Computed values

1. 4H-SiC in P6₃mc, No. 186, Sc(Si)–O(C), lowest-energy structure taken separately for each charge: DD-r²SCAN (remark: not checked against measurements) lowest diagonal component of the elastic dipole tensor in its principal axes, for charge state -1 and a Fermi level at the valence band edge (positive if it swells the crystal) 7.7 eV, middle principal elastic dipole moment at charge -1, Fermi level at VBM (sign convention: positive expands the crystal) 9.9 eV, P_1 in the -1 charge state for E_F = E_v (elastic dipole principal values ordered P_1 ≥ P_2 ≥ P_3, positive for dilatation of the crystal) 31.7 eV
2. rhombohedral AlLaO₃ in R3̄c, No. 167, V(La)–Si(Al), lowest-energy structure taken separately for each charge: r2SCAN (remark: rough, as the host's stress is far from linear; not checked against measurements) lowest diagonal component of the elastic dipole tensor in its principal axes, for charge state -2 and a Fermi level at the valence band edge (positive if it swells the crystal) -10.9 eV, middle principal elastic dipole moment at charge -2, Fermi level at VBM (sign convention: positive expands the crystal) -10.9 eV, P_1 in the -2 charge state for E_F = E_v (elastic dipole principal values ordered P_1 ≥ P_2 ≥ P_3, positive for dilatation of the crystal) -3.8 eV
3. wurtzite GaN in P63mc, Be on Ga's site next to Fe on Ga's site, in its lowest form at each charge: r2SCAN (remark: not checked against measurements) lowest diagonal component of the elastic dipole tensor in its principal axes, for charge state -1 and a Fermi level at the valence band edge (positive if it swells the crystal) -8.6 eV, middle principal elastic dipole moment at charge -1, Fermi level at VBM (sign convention: positive expands the crystal) -8.4 eV, P_1 in the -1 charge state for E_F = E_v (elastic dipole principal values ordered P_1 ≥ P_2 ≥ P_3, positive for dilatation of the crystal) -5.8 eV
4. hexagonal La2O3 in P-3m1, Y on La's site next to Y on La's site, in its lowest form at each charge: HSE06 (remark: not checked against measurements) lowest principal value of the force dipole tensor at defect charge q = 0 (positive when it dilates the crystal) -12.5 eV, intermediate eigenvalue of the elastic dipole tensor in charge state 0 (positive for lattice expansion) -12.4 eV, P_1 in the 0 charge state (elastic dipole principal values ordered P_1 ≥ P_2 ≥ P_3, positive for dilatation of the crystal) -8.6 eV
5. cubic Y₂O₃ in Ia3̄, No. 206, Laᵢ, ground-state configuration along the migration path: PBEsol (remark: not checked against measurements) lowest diagonal component of the elastic dipole tensor in its principal axes, for charge state +3 and a Fermi level at the valence band edge (positive if it swells the crystal) 16.1 eV, middle principal elastic dipole moment at charge +3, Fermi level at VBM (sign convention: positive expands the crystal) 16.7 eV, P_1 in the +3 charge state for E_F = E_v (elastic dipole principal values ordered P_1 ≥ P_2 ≥ P_3, positive for dilatation of the crystal) 16.7 eV
6. cubic Sc₂O₃, N(O)–Al(Sc), lowest-energy structure taken separately for each charge: r2SCAN (remark: the supercell may bias an open shell's anisotropy; not checked against measurements) lowest diagonal component of the elastic dipole tensor in its principal axes, for charge state +2 and a Fermi level at the valence band edge (positive if it swells the crystal) -8.2 eV, middle principal elastic dipole moment at charge +2, Fermi level at VBM (sign convention: positive expands the crystal) -0.6 eV, P_1 in the +2 charge state for E_F = E_v (elastic dipole principal values ordered P_1 ≥ P_2 ≥ P_3, positive for dilatation of the crystal) 7.1 eV
7. α-quartz SiO2 in P3221, S on O's site next to Sn on Si's site, in its lowest form at each charge: HSE06 (remark: not checked against measurements) lowest principal value of the force dipole tensor at defect charge q = 0 (positive when it dilates the crystal) 2.9 eV, intermediate eigenvalue of the elastic dipole tensor in charge state 0 (positive for lattice expansion) 7.9 eV, P_1 in the 0 charge state (elastic dipole principal values ordered P_1 ≥ P_2 ≥ P_3, positive for dilatation of the crystal) 13.3 eV
8. cubic InP in F4̄3m, No. 216, V(P)–As(P), ground-state configuration along the migration path: r2SCAN (remark: a rival form or path lies close; this method missed its lab check) lowest diagonal component of the elastic dipole tensor in its principal axes, for charge state -1 and a Fermi level at the valence band edge (positive if it swells the crystal) -12.4 eV, middle principal elastic dipole moment at charge -1, Fermi level at VBM (sign convention: positive expands the crystal) -12.4 eV, P_1 in the -1 charge state for E_F = E_v (elastic dipole principal values ordered P_1 ≥ P_2 ≥ P_3, positive for dilatation of the crystal) -1.2 eV
9. cassiterite (SnO₂), Ca(Sn), lowest-energy structure taken separately for each charge: HSEsol (remark: not checked against measurements) lowest diagonal component of the elastic dipole tensor in its principal axes, for charge state -2 and a Fermi level at the valence band edge (positive if it swells the crystal) 11.7 eV, middle principal elastic dipole moment at charge -2, Fermi level at VBM (sign convention: positive expands the crystal) 17.9 eV, P_1 in the -2 charge state for E_F = E_v (elastic dipole principal values ordered P_1 ≥ P_2 ≥ P_3, positive for dilatation of the crystal) 19.9 eV
10. monoclinic HfO2 in P21/c, Lu on Hf's site next to Sc on Hf's site, in its lowest form at each charge: DD-r²SCAN (remark: not checked against measurements) lowest principal value of the force dipole tensor at defect charge q = 0 (positive when it dilates the crystal) 5.6 eV, intermediate eigenvalue of the elastic dipole tensor in charge state 0 (positive for lattice expansion) 9.9 eV, P_1 in the 0 charge state (elastic dipole principal values ordered P_1 ≥ P_2 ≥ P_3, positive for dilatation of the crystal) 16.1 eV
11. sapphire (Al₂O₃), Feᵢ, lowest-energy structure taken separately for each charge: DD-r²SCAN (remark: the supercell may bias an open shell's anisotropy; not checked against measurements) lowest diagonal component of the elastic dipole tensor in its principal axes, for charge state +1 and a Fermi level at the valence band edge (positive if it swells the crystal) 13.9 eV, middle principal elastic dipole moment at charge +1, Fermi level at VBM (sign convention: positive expands the crystal) 13.9 eV, P_1 in the +1 charge state for E_F = E_v (elastic dipole principal values ordered P_1 ≥ P_2 ≥ P_3, positive for dilatation of the crystal) 29.6 eV
12. β-Ga₂O₃ in C2/m, No. 12, Zn(Ga)–Zn(Ga), lowest-energy structure taken separately for each charge: HSE06 (remark: the supercell may bias an open shell's anisotropy; not checked against measurements) lowest diagonal component of the elastic dipole tensor in its principal axes, for charge state -1 and a Fermi level at the valence band edge (positive if it swells the crystal) 6.3 eV, middle principal elastic dipole moment at charge -1, Fermi level at VBM (sign convention: positive expands the crystal) 6.7 eV, P_1 in the -1 charge state for E_F = E_v (elastic dipole principal values ordered P_1 ≥ P_2 ≥ P_3, positive for dilatation of the crystal) 9.5 eV
13. diamond cubic Si in Fd3̄m, No. 227, Sn(Si)–Ga(Si), lowest-energy structure taken separately for each charge: DD-r²SCAN (remark: the pair may not be bound) lowest diagonal component of the elastic dipole tensor in its principal axes, for charge state -1 and a Fermi level at the valence band edge (positive if it swells the crystal) 8.5 eV, middle principal elastic dipole moment at charge -1, Fermi level at VBM (sign convention: positive expands the crystal) 8.8 eV, P_1 in the -1 charge state for E_F = E_v (elastic dipole principal values ordered P_1 ≥ P_2 ≥ P_3, positive for dilatation of the crystal) 8.8 eV
14. cubic GaAs, Pdᵢ, ground-state configuration along the migration path: r2SCAN (remark: a rival form or path lies close; this method missed its lab check) lowest principal value of the force dipole tensor at defect charge q = 0 (positive when it dilates the crystal) 6.1 eV, intermediate eigenvalue of the elastic dipole tensor in charge state 0 (positive for lattice expansion) 7.3 eV, P_1 in the 0 charge state (elastic dipole principal values ordered P_1 ≥ P_2 ≥ P_3, positive for dilatation of the crystal) 7.3 eV
15. tetragonal GeO₂, As(Ge)–Al(Ge), lowest-energy structure taken separately for each charge: r2SCAN (remark: not checked against measurements) lowest principal value of the force dipole tensor at defect charge q = 0 (positive when it dilates the crystal) -4.0 eV, intermediate eigenvalue of the elastic dipole tensor in charge state 0 (positive for lattice expansion) -2.8 eV, P_1 in the 0 charge state (elastic dipole principal values ordered P_1 ≥ P_2 ≥ P_3, positive for dilatation of the crystal) -1.4 eV
16. face-centered cubic Ag, V(Ag)–Zn(Ag), ground-state configuration along the migration path: RPBE (remark: a rival form or path lies close; the same calculation in PBEsol missed its lab check) lowest eigenvalue of the elastic dipole tensor (positive for lattice expansion) -4.1 eV, middle principal value of the elastic dipole tensor P_ij (positive = expands the crystal) -3.7 eV, maximum eigenvalue of the elastic dipole tensor P_ij (positive = expansive) -3.7 eV
17. CuAu-I ordered InGaAs2 in P-4m2, Zr on Ga's site, an ordered alloy, in its lowest form at each charge: DD-r²SCAN (remark: not checked against measurements) lowest diagonal component of the elastic dipole tensor in its principal axes, for charge state +1 and a Fermi level at the valence band edge (positive if it swells the crystal) 3.0 eV, middle principal elastic dipole moment at charge +1, Fermi level at VBM (sign convention: positive expands the crystal) 7.4 eV, P_1 in the +1 charge state for E_F = E_v (elastic dipole principal values ordered P_1 ≥ P_2 ≥ P_3, positive for dilatation of the crystal) 7.4 eV
18. ordered Hf₀.₅Zr₀.₅O₂ in Pc, No. 7, W(Hf)–C(O), atomically ordered alloy, global-minimum geometry for each charge state q: DD-r²SCAN (remark: the supercell may bias an open shell's anisotropy; not checked against measurements) lowest diagonal component of the elastic dipole tensor in its principal axes, for charge state -1 and a Fermi level at the valence band edge (positive if it swells the crystal) 1.2 eV, middle principal elastic dipole moment at charge -1, Fermi level at VBM (sign convention: positive expands the crystal) 6.4 eV, P_1 in the -1 charge state for E_F = E_v (elastic dipole principal values ordered P_1 ≥ P_2 ≥ P_3, positive for dilatation of the crystal) 10.3 eV
19. ZnTe in F-43m, Cu on Zn's site, in its lowest form at each charge: DD-r²SCAN (remark: not checked against measurements) lowest principal value of the force dipole tensor at defect charge q = 0 (positive when it dilates the crystal) -4.3 eV, intermediate eigenvalue of the elastic dipole tensor in charge state 0 (positive for lattice expansion) -1.0 eV, P_1 in the 0 charge state (elastic dipole principal values ordered P_1 ≥ P_2 ≥ P_3, positive for dilatation of the crystal) -1.0 eV
20. fluorite CaF₂, Na(Ca)–Na(Ca), lowest-energy structure taken separately for each charge: r2SCAN (remark: the spin is unsure; the supercell may bias an open shell's anisotropy; not checked against measurements) lowest diagonal component of the elastic dipole tensor in its principal axes, for charge state +1 and a Fermi level at the valence band edge (positive if it swells the crystal) -6.4 eV, middle principal elastic dipole moment at charge +1, Fermi level at VBM (sign convention: positive expands the crystal) 6.6 eV, P_1 in the +1 charge state for E_F = E_v (elastic dipole principal values ordered P_1 ≥ P_2 ≥ P_3, positive for dilatation of the crystal) 8.7 eV
21. β-Si3N4 in P63/m, Mg on Si's site next to Si on N's site, in its lowest form at each charge: DD-r²SCAN (remark: the supercell may bias an open shell's anisotropy; not checked against measurements) lowest principal value of the force dipole tensor at defect charge q = 0 (positive when it dilates the crystal) -2.3 eV, intermediate eigenvalue of the elastic dipole tensor in charge state 0 (positive for lattice expansion) 12.6 eV, P_1 in the 0 charge state (elastic dipole principal values ordered P_1 ≥ P_2 ≥ P_3, positive for dilatation of the crystal) 22.9 eV
22. cuprite (Cu₂O), Mg(Cu)–Cl(O), lowest-energy structure taken separately for each charge: r2SCAN (remark: the supercell may bias an open shell's anisotropy; not checked against measurements) lowest diagonal component of the elastic dipole tensor in its principal axes, for charge state -1 and a Fermi level at the valence band edge (positive if it swells the crystal) -10.9 eV, middle principal elastic dipole moment at charge -1, Fermi level at VBM (sign convention: positive expands the crystal) -6.4 eV, P_1 in the -1 charge state for E_F = E_v (elastic dipole principal values ordered P_1 ≥ P_2 ≥ P_3, positive for dilatation of the crystal) -4.0 eV
23. alpha-Ge, S(Ge)–C(Ge), lowest-energy structure taken separately for each charge: HSE06 lowest diagonal component of the elastic dipole tensor in its principal axes, for charge state +1 and a Fermi level at the valence band edge (positive if it swells the crystal) -14.0 eV, middle principal elastic dipole moment at charge +1, Fermi level at VBM (sign convention: positive expands the crystal) -14.0 eV, P_1 in the +1 charge state for E_F = E_v (elastic dipole principal values ordered P_1 ≥ P_2 ≥ P_3, positive for dilatation of the crystal) 4.9 eV
24. monoclinic ZrO₂, Cl(O)–Ca(Zr), lowest-energy structure taken separately for each charge: r2SCAN (remark: the supercell may bias an open shell's anisotropy; unreliable, as a carrier is only weakly bound; not checked against measurements) lowest diagonal component of the elastic dipole tensor in its principal axes, for charge state -2 and a Fermi level at the valence band edge (positive if it swells the crystal) 6.6 eV, middle principal elastic dipole moment at charge -2, Fermi level at VBM (sign convention: positive expands the crystal) 19.7 eV, P_1 in the -2 charge state for E_F = E_v (elastic dipole principal values ordered P_1 ≥ P_2 ≥ P_3, positive for dilatation of the crystal) 30.0 eV